Formula & Symmetry & System & experiment & Theory & Remark & Result \\
\hline
C$_{5}$H$_{4}$O$_{3}$ & P2$_{1}$/c, no. 14 & pressure: 4 GPa & - & r2SCAN+D3(BJ) & - & electron effective mass m* 2.32 m_0 \\
SrLiSb & P63/mmc & - & - & WC & - & elastic constant C$_{13}$ 20.83 GPa; elastic constant C$_{33}$ 50.95 GPa; elastic constant C$_{44}$ 33.14 GPa; Voigt-Reuss-Hill Poisson ratio ν$_{VRH}$ 0.174; speed of sound (longitudinal, polycrystalline) 4.213 km/s; shear sound speed (polycrystalline) 2.647 km/s \\
MgGeP2 & P-4m2 & - & - & r²SCAN & - & cell volume per atom 21.9 Å3/atom \\
ordered Hf$_{0.5}$Zr$_{0.5}$MoSi & Pmn2$_{1}$, no. 31 & - & - & PET-MAD-S 1.6 (machine-learned potential) & - & bulk modulus B$_{0}$ 158 GPa \\
ordered Hf$_{0.5}$Ti$_{0.5}$ZrO & P1, no. 1 & - & - & HSE03 & - & DOS near E$_{F}$ (about ±0.4 eV) 0.273 states/eV per atom \\
ScCs$_{2}$I$_{5}$ & P4/mmm, no. 123 & [001] axis strained uniaxially by +1.5% & - & DSH & - & calculated min. direct gap 4.729 eV \\
BeZn3Se2Te2 & Pmm2 & - & - & SG4 & without LO-TO splitting & ω$_{max}$(Γ) 481 cm⁻¹ \\
C2H18HgN2O12S2 & P-1 & at 1 GPa & - & GW (G₀W₀@r2SCAN) & - & calculated min. direct gap 6.790 eV \\
ordered Hg$_{0.6}$Zn$_{0.4}$S$_{0.2}$Te$_{0.8}$ & R3m, no. 160 & - & - & HISS & - & calculated electronic band gap 0.59 eV \\
KClF$_{6}$ & R$\bar{3}$m, no. 166 & (11$\bar{2}$0) plane strained biaxially by -0.8% & - & SCAN & doubtful & electron effective mass m* 2.00 m_0 \\
InP & Pm$\bar{3}$m, no. 221 & - & InP (F-43m): formation enthalpy = -88.7 kJ/mol (298 K) & GGA-PBEsol & - & enthalpy of formation 0.31 eV atom⁻¹ \\
Ca2ScNbO6 & Fm-3m & - & - & SCAN+rVV10 & - & enthalpy of formation -3.40 eV atom⁻¹ \\
ordered YTa$_{0.5}$Nb$_{0.5}$Pb & P$\bar{4}$m2, no. 115 & - & - & SCAN & - & enthalpy of formation -0.35 eV atom⁻¹ \\
ScSb3Se4Te2 & - & sheet & - & LAK & doubtful & electron affinity 4.57 eV \\
SnLa$_{4}$Se$_{3}$ & I4/mmm, no. 139 & - & - & rSCAN & - & DOS near E$_{F}$ (about ±0.2 eV) 0.431 states/eV per atom \\
Cu$_{2}$Ni$_{5}$Ti & I4/mmm, no. 139 & (001) plane strained biaxially by +0.8% & - & GAM & - & strain energy 0.145 meV atom⁻¹; average in-plane stress (σ$_{xx}$ + σ$_{yy}$)/2 (tensile > 0) 0.913 GPa \\
ordered Mg$_{0.5}$Cd$_{0.5}$BeS$_{2}$ & P3m1, no. 156 & - & - & HSE & - & cell volume per atom 18.9 Å3/atom \\
ordered Hf$_{0.5}$Zr$_{0.5}$Mo$_{2}$O$_{8}$ & C2, no. 5 & pressure: 20 GPa & - & GGA-PBEsol & doubtful & electron effective mass m* 2.07 m_0 \\
Ga$_{2}$Mn$_{2}$S$_{5}$ & P6$_{3}$/mmc, no. 194 & - & - & rev-vdW-DF2 & not the ground state & DOS near E$_{F}$ (about ±0.4 eV) 0.391 states/eV per atom; degree of spin polarisation around E$_{F}$ 14.93 %; largest local magnetic moment (spin contribution) 3.760 Bohr magnetons \\
Sr & Im-3m & +1.5% biaxial strain in the (111) plane, other dimensions held & - & r2SCAN+rVV10 & - & DOS near E$_{F}$ (about ±0.2 eV) 1.583 states/eV per atom; mean Fermi speed 2.935 10⁵ m/s; strain energy 2.583 meV atom⁻¹; average in-plane stress (σ$_{xx}$ + σ$_{yy}$)/2 (tensile > 0) 0.453 GPa \\
In$_{4}$GeBi$_{2}$Te & I$\bar{4}$2m, no. 121 & - & - & B1WC & - & calculated electronic band gap 0.00 eV \\
ScVIr6 & P4/mmm & - & - & r²SCAN & - & DOS near E$_{F}$ (about ±0.2 eV) 0.726 states/eV per atom \\
HfAu4Zn & C2/m & - & - & r²SCAN & - & bulk modulus B$_{0}$ 148 GPa \\
AlTeS & P2$_{1}$/c, no. 14 & - & - & PET-OMAD-S (machine-learned potential) & without LO-TO splitting & ω$_{max}$(Γ) 360 cm⁻¹ \\
Al$_{4}$RhLaSi$_{2}$ & P4/mmm, no. 123 & - & - & r²SCAN & - & cell volume per atom 18.1 Å3/atom \\
BaB2O4 & R3c & +1% uniaxial strain along [0001] & unstrained BaB2O4 (R3c): band gap = 6.2 eV (direct) & M11 & - & calculated electronic band gap 11.65 eV \\
HfTiFe4 & P-3m1 & - & - & LDA & - & DOS near E$_{F}$ (about ±0.4 eV) 1.218 states/eV per atom; degree of spin polarisation around E$_{F}$ -9.09 %; largest local magnetic moment (spin contribution) 1.604 Bohr magnetons \\
Zn$_{2}$AuBaGe & I4mm, no. 107 & - & - & HSE & - & bulk modulus B$_{0}$ 60 GPa \\
SnAgAu$_{4}$ & Cmmm, no. 65 & - & - & HSE & - & enthalpy of formation -0.05 eV atom⁻¹ \\
CrMo$_{2}$NbN$_{2}$ & P4mm, no. 99 & (001) plane strained biaxially by +3% & - & PBEsol+DMFT & - & max. long-lived d moment (PM state) 2.776 Bohr magnetons; largest instantaneous d-electron local moment 3.168 Bohr magnetons \\
CsAlTe2 & Ama2 & - & - & PET-OMAD-S (machine-learned potential) & - & cell volume per atom 43.9 Å3/atom \\
AlNiCo$_{7}$Ta$_{3}$ & P3m1, no. 156 & - & - & HSEsol & doubtful: the cell isn't fully relaxed & calculated electronic band gap 0.00 eV \\